Calculated properties

According to PBEsol, the (112̄0) face of iron platinum silicide FePtSi₄ (R3̄m, No. 166) (5.7 Å film) (remark: doubtful) has a calculated band gap Eg of 0.00 eV.

At the WC level, the (010) face of Ga₂Al₂P₃As (Cm, No. 8) (7.8 Å film) shows a calculated band gap Eg of 1.66 eV.

According to BLYP, the (112̄0) face of GeSiCSn (R3m, No. 160) (5.6 Å film) has an electronic DOS in a window of about ±0.2 eV centered on the Fermi energy of 0.449 states/eV per atom.

According to HSE06@PBE, the (100) face of Li₂CaSiO₄ (lithium calcium orthosilicate) (I4̄2m, No. 121) (12.6 Å film) (remark: doubtful: the cell may not be fully relaxed) has an electron affinity χ of 2.61 eV.

According to rev-vdW-DF2, a sheet of β-GaS (P63/mmc) (3 layers) has an electron affinity χ of 4.16 eV.

At the PBEsol level, a neutral native zinc interstitial in Zn₆SSe₅ (P3m1, No. 156) (48-atom cell) shows a calculated energy separation between the highest filled and lowest empty states of 0.000 eV.

According to HSE03, the (11-20) surface of LiAlS2 (P3m1) (11.3 Å film) has an ionization potential (IP) of 6.62 eV.

At the PBEsol level, NiPtCd2Al8 (P2/m) shows an electronic DOS in a window of about ±0.4 eV centered on the Fermi energy of 0.316 states/eV per atom and a ΔH_mix relative to PtCdAl₄ (R3̄m) and NiCdAl₄ (R3̄m) of 2.507 meV/atom.

According to SevenNet-0 (machine-learned potential), a neutral Mg vacancy in MgMnS2 (Pm) (32-atom cell, from the pure elements) has a defect formation energy of 2.42 eV.

At the LDA level, neutral copper on the aluminum site (next to 3 Cu and 3 Pt) in PtCuAl₃ intermetallic (P3m1, No. 156) (30-atom cell) shows an electronic DOS in a window of about ±0.4 eV centered on the Fermi energy of 0.212 states/eV per atom.

At the r2SCAN level, the (112̄0) face of Si₃C (P3m1, No. 156) (5.1 Å film) shows an electronic DOS in a window of about ±0.2 eV centered on the Fermi energy of 0.448 states/eV per atom.

According to PBE, a neutral N vacancy (site 4 of 8) in SiGe5N8 (Pm) (28-atom cell) (remark: doubtful: the moment doesn't fit the electron count, so bands are partly filled on this k-mesh) has a net spin magnetization integrated over the cell of 0.562 Bohr magnetons and a largest local magnetic moment (spin contribution) of 0.155 Bohr magnetons.

At the HSE06@PBE level, the (101) face of Na₄SSe (P4/mmm, No. 123) (7.7 Å film) shows a calculated direct gap Eg,dir of 3.086 eV.

At the r²SCAN+D3(BJ) level, KNa₂SbS₄ (I4̄2m, No. 121) shows a calculated band gap Eg of 2.50 eV.

At the PBEsol level, the (010) face of Ta₂O₅ (tantalum(V) oxide) (Cmmm, No. 65) (19.5 Å film) shows an electron affinity χ of 4.71 eV. In experiments on Ta2O5 (phase not stated), the electron affinity is 3.3 eV.

At the PBEsol level, the (001) face of hafnium niobium nitride Hf₂NbN₃ (Immm, No. 71) (14.2 Å film) shows an electronic DOS in a window of about ±0.2 eV centered on the Fermi energy of 0.439 states/eV per atom.

At the PBEsol level, YNbN₂S (P6̄m2, No. 187) shows a formation energy of -1.50 eV/atom.

At the rev-vdW-DF2 level, a sheet of Mo2S3Se (C2/m) (3 layers) shows a calculated direct gap Eg,dir of 1.446 eV.

At the PBE level, Ga substituting for Al in Sc2LaAlO6 (R3) (1 in 4) shows a calculated widest band gap in the vicinity of the Fermi level of 4.060 eV and a calculated energy separation between the highest filled and lowest empty states of 4.060 eV.

According to HSE06, neutral nitrogen on the scandium site (site 2 of 2) in yttrium scandium nitride Y₂Sc₃N₅ (C2/m, No. 12) (30-atom cell) has a calculated widest band gap in the vicinity of the Fermi level of 1.222 eV and a calculated energy separation between the highest filled and lowest empty states of 1.222 eV.

According to LDA, the (112̄0) face of PbSnSTe (R3m, No. 160) (6.6 Å film) has a surface formation energy of 0.52 J/m2.

At the PBEsol level, the (110) face of Heusler VMn₂Al (Fm3̄m, No. 225) (8.1 Å film) (remark: doubtful) shows a magnetic moment of 0.70 μB/atom.

At the PBEsol level, neutral phosphorus on the tin site in ZnSnAsP (Cc, No. 9) (32-atom cell) shows a calculated energy separation between the highest filled and lowest empty states of 0.000 eV.

According to MS2, a neutral Ta-on-Nb antisite in Ta3Nb (Fm-3m) (32-atom cell, Nb-rich) (remark: doubtful: it includes the strain energy of another functional's geometry) has a defect formation energy of 0.00 eV.

At the r2SCAN level, Hf4C3N (Pm-3m) shows a lattice parameter a of 4.603 angstrom.

At the r2SCAN level, the (010) surface of HfTiN (Cmmm) (7.5 Å film) shows a surface formation energy of 2.77 J/m2.

According to PBE, the (100) face of gallium aluminum antimonide Ga₄AlSb₅ (Imm2, No. 44) (4.4 Å film) has a surface formation energy of 0.39 J/m2.

According to r2SCAN, Th2SiGe (Pmc21) has a formation energy of -0.76 eV/atom.

According to GW (G0W0 from PBEsol), Sc3AlN4 (P-43m) has a calculated band gap Eg of 3.64 eV.

According to PBEsol, the (111) face of NiTi₂ intermetallic (Fm3̄m, No. 225) (10.0 Å film) has a surface formation energy of 1.58 J/m2.

According to PBEsol, barium substituting for strontium in cubic perovskite strontium titanium oxide (1 in 8) (remark: doubtful) has a ΔE_sub of 0.32 eV.

At the PBEsol level, In2Al5GaAs5N3 (Pm) shows a volume per atom of 18.4 Å3/atom.